First-principles data

r²SCAN gives the Ru(0001)/TaN(111)/Ru(0001) junction with an 7-atomic-plane, N-terminated rock-salt TaN spacer between hcp Ru electrodes (listed from the bottom up, matched at 4:3:4 surface cells, strained by up to 0.3%, each crystal's close-packed rows turned from the last one's by 30° then 30°) (remark: an idealized interface; a layer is distorted or partly rebuilt) a Bader charge per area on the lower Ru (positive = electron loss) of -4.1 e/nm², a total Bader net charge of the TaN divided by cross-sectional area of 8.2 e/nm² and a top Ru net Bader charge per unit interface area of -4.1 e/nm².

optB88-vdW on rev-vdW-DF2 geometries predicts that an ordered monolayer of the alkene C13H27N (Si-H* + R-CH=CH2 → Si-CH2CH2R*, R = 11-aminoundecyl) on Si(111), with one H on each top Si atom (5.21 molecules per nm², 2 per cell) (remark: not checked against measurements) has a monolayer formation energy per molecule from the uncoated substrate and the vapor (negative values favorable) of -2.20 eV.

ωB97M-V/C-PCM//B3LYP-D4 predicts that the aqueous cleavage of the Sc-N bond of ScF2(H2O)-NHSc(OH)2(H2O) (a cluster model of ScN) by acid hydrolysis with H3O⁺ (3 further explicit waters, etchant at 1 mol/L, hydrolysis) (remark: this method missed its lab check; the change with temperature is unreliable; the metal has fewer neighbors than in many solids, so may react far more easily than its film; the metal may hold too few waters; ωB97M-V's barriers on metals are below measured ones; forms with a further bridge, which can be much lower, were left out) has a decadic logarithm of the Eyring–Polanyi rate per bond in s⁻¹ at 80 °C with etchant at 1 mol dm⁻³ of 3.3 and a decadic logarithm of the Eyring–Polanyi rate per bond in s⁻¹ at 160 °C with etchant at 1 mol dm⁻³ of 4.8.

LAK on r2SCAN geometries gives an O atom (bonded to 1 Ga and 2 Zn; 3.42 Å from the defect) at an O vacancy (charge +2; the missing O was bonded to 2 Ga and 1 Zn; nearest metals Zn at 1.9 Å, Ga at 2.5 Å, Ga at 2.8 Å, Ga at 2.8 Å and Ga at 3.2 Å) in amorphous Ga-Zn-O with Ga:Zn = 2:1 (remark: such values missed their lab check; a learned potential made the glass; the sign means little, as η is near 1) a ¹⁷O quadrupolar coupling constant C_Q of 4.57 MHz.

r2SCAN on r2SCAN+rVV10 geometries predicts that an O atom (in C4H12NO3Si; bonded to 2 O; accepting an H bond from O) of the adsorbed product of the step O-SiH2(NEt2)* + O3 → O-SiH2(NEtCHMe-OOOH)* (earlier: SiH2(NEt2)2 binds at O-H and loses NEt2 as HNEt2) on α-cristobalite SiO2(101) with 4.9 single silanols per nm² (coverage 0.61 per nm²) (remark: the product may have lower forms) has a ground-state partial charge on O from Bader analysis of -0.11 e.

PBE0-D3(BJ) on r2SCAN+rVV10 geometries gives one Ar atom in amorphous ZrSiO4 (at one cell's bottleneck, in a ring of 2 Zr, 3 Si and 5 O atoms, centred 1.68 Å from the nearest atom of the undisturbed glass, closest contact Ar to O 2.59 Å) (remark: not checked against measurements; a learned potential made the glass; bonds of the glass change) an E_TS − E_gas for permeation (TS: highest point of the easiest path through the glass, gas: free-gas reference state) of 2.47 eV and an E_TS − E_min for diffusion (TS: highest point of the easiest path through the glass, min: lowest-energy site) of 2.15 eV.

r2SCAN with semicore states gives an O atom (bonded to 4 Zn at 1.93 to 2.11 Å) in amorphous Ga-Zn oxide (Ga:Zn = 1:5) (defect-free, quenched sample 4) (remark: such values missed their lab check; a learned potential made the glass) a ¹⁷O quadrupolar coupling constant C_Q of -2.37 MHz.

HSE06 predicts that a substitutional Cl impurity at the O site next to a substitutional Ge impurity at the Zr site in m-ZrO₂ (charge 0, spin 1/2, on the O site with 3 Zr at a mean 2.09 Å, about C1 symmetry, nucleus: O with 1 Ge at 1.99 Å and 2 Zr at 2.09 Å, 1.99 Å from the atom with the most spin) (remark: this charge is never the stable one) has a ¹⁷O principal hyperfine coupling constant (smallest in magnitude) of -12.9 MHz, a ¹⁷O principal hyperfine coupling constant (middle by magnitude) of -13.1 MHz, a ¹⁷O principal hyperfine coupling constant (largest in magnitude) of -37.5 MHz and a core-polarization contribution to the ¹⁷O isotropic hyperfine coupling constant of 6.46 MHz.